DFT results

GGA-PBEsol run on AlIn3P4 [P-43m] finished: volume = 24.0 Å³/atom
HSE06@PBE run on PdCs₂F₆ [Fm3̄m, No. 225] finished: theoretical smallest direct gap = 4.613 eV
GGA-PBE run on ordered AlAs₀.₅Sb₀.₅ [P3m1, No. 156], on the lattice of Ga2AsSb finished: theoretical band gap = 0.49 eV
PET-MAD-S 1.6 (machine-learned potential) run on CuAl [R3̄m, No. 166], +0.8% biaxial strain in the (10-10) plane finished: energy relative to the unstrained cell = 1.006 meV/atom, mean in-plane stress, positive in tension = 1.496 GPa